Compound & Symmetry & System & Functional & Remark & ΔE$_f$ [eV per atom] & experiment \\
\hline
monoclinic ordered ZrS$_{0.5}$SeTe$_{0.5}$ & Cm & - & vdW-DF-C09 & - & -1.41 & - \\
Mg14ZrSn & Amm2 & - & PBE & - & -0.03 & - \\
orthorhombic ordered GeZr$_{0.5}$Ti$_{0.5}$O$_3$ & Amm2 & - & r²SCAN & - & -2.45 & - \\
hexagonal nickel monosilicide & P6$_3$/mmc & - & LDA & doubtful: it includes the strain energy of another functional's geometry & -0.03 & NiSi (Pnma): formation enthalpy -20.6 kcal/mol (298 K) \\
rhombohedral CuBiNCl & R3m & - & MACE-MPA-0 (machine-learned potential) & doubtful: it includes the strain energy of another functional's geometry & 0.18 & - \\
orthorhombic AlBAs$_2$ & Cmm2 & - & LDA & doubtful: it includes the strain energy of another functional's geometry & 0.45 & - \\
orthorhombic ordered HgSe$_{0.2}$Te$_{0.8}$ & Imm2 & - & PET-OMat-S (machine-learned potential) & - & -0.16 & - \\
orthorhombic WAg & Pmma & - & revTPSS & - & 0.68 & - \\
hexagonal ZrSSe & P-6m2 & - & PBE+D3(BJ) & - & -1.35 & - \\
tetragonal ordered Hg$_{0.5}$Zn$_{0.5}$SnO$_2$ & P4/nmm & - & SevenNet-l3i5 (machine-learned potential) & doubtful: it includes the strain energy of another functional's geometry & -0.90 & - \\
SnGeSi6 & P-42m & - & PBEsol & - & 0.07 & - \\
B2 TiPd & - & - & optB88-vdW & - & -0.49 & - \\
tetragonal BiGaO$_3$ & I4/mcm & - & r²SCAN & - & -1.57 & - \\
WMoS3Te & P3m1 & - & r2SCAN+rVV10 & doubtful: it includes the strain energy of another functional's geometry & -0.76 & - \\
orthorhombic cobalt digermanide & Cmce & - & r²SCAN & - & -0.04 & - \\
orthorhombic Ta$_3$SbO$_{10}$ & Pmm2 & - & LDA & - & -2.72 & - \\
InGaSeTe & P-6m2 & - & PBE+D3(BJ) & - & -0.40 & - \\
tetragonal Ca$_2$AlTaO$_6$ & P4/mmm & - & PBE & doubtful: it includes the strain energy of another functional's geometry & -2.96 & - \\
Al3P2As & Imm2 & - & PET-OMat-S+D3(BJ) (machine-learned potential) & - & -0.52 & - \\
alpha-quartz-type gallium arsenate & P3$_1$21 & - & SevenNet-0+D3(BJ) (machine-learned potential) & - & -1.54 & formation enthalpy -240.6 kcal/mol (298 K) \\
calcium iodide & - & sheet & PET-OMAD-S (machine-learned potential) & - & -1.78 & - \\
rhombohedral PbSnSSe & R3m & - & r²SCAN & - & -0.55 & - \\
MgSnO2 & P4/nmm & - & SCAN & doubtful: it includes the strain energy of another functional's geometry & -2.01 & - \\
hexagonal WTiSe$_2$Te$_2$ & P-6m2 & - & PBE+D3(BJ) & - & -0.51 & - \\
tetragonal GeZrO$_3$ & P4mm & - & rVV10 & doubtful: it includes the strain energy of another functional's geometry & -2.48 & - \\
gamma′-Fe$_4$C & - & in the ferromagnetic phase & LDA & doubtful: it includes the strain energy of another functional's geometry & 0.14 & - \\
Ca3Fe2O6 & I4/mmm & - & LDA & - & -2.55 & - \\
Mn4Te3Se & Pm-3m & - & LDA & not the ground state & 0.32 & - \\
orthorhombic FeZn$_3$C$_4$ & Immm & - & SevenNet-0 (machine-learned potential) & doubtful: it relaxed to a cell whose proportions differ from the given one's by over 8% & 0.62 & - \\
monoclinic NaAgN$_2$O$_4$ & Cm & - & PBE+D3(BJ) & - & -0.63 & - \\
monoclinic ordered Ba$_{0.5}$Ca$_{0.5}$Sb$_2$ & Pm & - & PW91 & doubtful: it includes the strain energy of another functional's geometry & -0.71 & - \\
Mg4SnGeSi2N8 & P1 & - & PET-OMAD-S (machine-learned potential) & - & -0.92 & - \\